Calculated properties

Pb2CGe [P63mc] / DFT (LDA) (remark: without LO-TO splitting) / highest Γ-point phonon frequency 488 cm⁻¹
monoclinic CuZr2 [C2/m], under 5 GPa pressure / PET-MAD-S 1.6 (machine-learned potential) / lowest zone-centre optic mode frequency (negative when imaginary) 86.91 cm⁻¹
tetragonal YZrPb [P4/nmm] / hybrid DFT (HSE06) / calculated energy band gap 0.0 eV
omega-Ti, +1.5% strain along [0001], no Poisson relaxation / DFT (PBEsol) / lowest zone-centre optic mode frequency (negative when imaginary) 130.2 cm⁻¹
cubic Sc3GeC [Pm-3m] / DFT (r2SCAN) / electronic DOS in a window of about ±0.4 eV centered on the Fermi energy 0.434 states/eV per atom / max. Γ phonon freq. (computed cell) 579.8 cm⁻¹
tetragonal CuAlBr4 [I-4], at the lattice parameters of CuAlCl4 / DFT (PBEsol) / lowest zone-centre optic mode frequency (negative when imaginary) 58.85 cm⁻¹
cubic ZrNiCuAl [F-43m] / hybrid DFT (HSE06) / formation energy -0.5 eV per atom
tetragonal HfGaAl2 [P4/mmm] / SG4 / formation energy -0.4 eV per atom
Heusler TiPd2In / GAM / lowest zone-centre optic mode frequency (negative when imaginary) 120.0 cm⁻¹
Sn2SiGe5 [Cm] / hybrid DFT (HSE06) / formation energy 0.1 eV per atom
orthorhombic Al3P2As [Imm2], (100) biaxial strain, ε = +0.5% / optB88-vdW / E_strain 0.547 meV atom⁻¹ / average of the two in-plane principal stresses (tension taken as positive) 0.823 GPa
TaNbTiN3 [Amm2] / hybrid DFT (HSE06) / electronic DOS in a window of about ±0.2 eV centered on the Fermi energy 0.358 states/eV per atom